Computed values

1. wurtzite AlN (space group P63mc, #186), calcium–calcium complex (Ca_Al–Ca_Al), charge 0, spin 1, about C1 symmetry, nucleus: Ca with 4 N at 2.18 to 2.25 Å, part of the defect, 2.21 Å from the atom with the most spin: HSE06 hybrid DFT quadrupole coupling constant e²qQ/h of ⁴³Ca -3.30 MHz, electric field gradient asymmetry parameter 0.62, spin-up minus spin-down electron count in the atom's Voronoi cell 0.046 electrons, l = 0 projected spin population in the atom's PAW sphere 0.005 electrons, atomic p spin population ρp (PAW sphere) 0.013 electrons, Nd↑ − Nd↓ in the atom's PAW sphere 0.030 electrons
2. rutile SnO2 (space group P42/mnm, #136), substitutional calcium on the tin site (Ca_Sn), charge +1, spin 3/2, about Cs symmetry, nucleus: Ca with 6 O at 2.16 to 2.36 Å, part of the defect, 2.29 Å from the atom with the most spin: HSE06 hybrid DFT (remark: the ground state is unsure) quadrupole coupling constant e²qQ/h of ⁴³Ca -4.65 MHz, electric field gradient asymmetry parameter 0.76, spin-up minus spin-down electron count in the atom's Voronoi cell -0.010 electrons, l = 0 projected spin population in the atom's PAW sphere -0.004 electrons, atomic p spin population ρp (PAW sphere) -0.002 electrons, Nd↑ − Nd↓ in the atom's PAW sphere -0.008 electrons
3. alpha-Al2O3 (space group R-3c, #167), nitrogen–calcium complex (N_O–Ca_Al), charge -1, spin 1/2, about C1 symmetry, nucleus: Ca with 5 O at 2.07 to 2.29 Å and 1 N at 2.31 Å, part of the defect, 2.31 Å from the atom with the most spin: r²SCAN on HSE06 geometries quadrupole coupling constant e²qQ/h of ⁴³Ca -4.44 MHz, spin-up minus spin-down electron count in the atom's Voronoi cell 0.028 electrons
4. monoclinic HfO2, tungsten–calcium complex (W_Hf–Ca_Hf), charge -1, spin 1/2, about C1 symmetry, nucleus: Ca with 7 O at 2.20 to 2.41 Å, part of the defect, 3.28 Å from the atom with the most spin: HSE06 hybrid DFT quadrupole coupling constant e²qQ/h of ⁴³Ca -1.87 MHz, electric field gradient asymmetry parameter 0.78, spin-up minus spin-down electron count in the atom's Voronoi cell 0.001 electrons, l = 0 projected spin population in the atom's PAW sphere 0.001 electrons
5. beta-Ga2O3 (space group C2/m, #12), silicon–calcium complex (Si_Ga–Ca_Ga), charge +1, spin 1/2, on the Ga site with 4 O at a mean 1.84 Å and the Ga site with 6 O at a mean 2.00 Å, about C1 symmetry, nucleus: Ca with 6 O at 2.18 to 2.32 Å, part of the defect, 2.32 Å from the atom with the most spin: PBEsol on HSE06 geometries quadrupole coupling constant e²qQ/h of ⁴³Ca -2.58 MHz, spin-up minus spin-down electron count in the atom's Voronoi cell -0.002 electrons
6. monoclinic ZrO2 (space group P21/c, #14), chlorine–calcium complex (Cl_O–Ca_Zr), charge 0, spin 1/2, on the O site with 3 Zr at a mean 2.09 Å, about C1 symmetry, nucleus: Ca with 6 O at 2.17 to 2.44 Å and 1 Cl at 2.59 Å, part of the defect, 2.31 Å from the atom with the most spin: DD-PBE0 on HSE06 geometries (remark: this charge is never the stable one) quadrupole coupling constant e²qQ/h of ⁴³Ca -2.08 MHz, spin-up minus spin-down electron count in the atom's Voronoi cell -0.001 electrons
7. cubic Y2O3, calcium–calcium complex (Ca_Y–Ca_Y), charge -1, spin 1/2, on the Y site with 6 O at a mean 2.28 Å and the Y site with 6 O at a mean 2.28 Å, about C1 symmetry, nucleus: Ca with 6 O at 2.30 to 2.49 Å, part of the defect, 2.49 Å from the atom with the most spin: HSE06 hybrid DFT (remark: this charge is never the stable one) quadrupole coupling constant e²qQ/h of ⁴³Ca -4.08 MHz, electric field gradient asymmetry parameter 0.44, spin-up minus spin-down electron count in the atom's Voronoi cell -0.003 electrons, l = 0 projected spin population in the atom's PAW sphere -0.001 electrons, Nd↑ − Nd↓ in the atom's PAW sphere -0.002 electrons
8. wurtzite GaN, manganese–calcium complex (Mn_Ga–Ca_Ga), charge +1, spin 1, about Cs symmetry, nucleus: Ca with 4 N at 2.21 to 2.29 Å, part of the defect, 3.18 Å from the atom with the most spin: DD-PBE0 on HSE06 geometries quadrupole coupling constant e²qQ/h of ⁴³Ca -2.15 MHz, spin-up minus spin-down electron count in the atom's Voronoi cell 0.004 electrons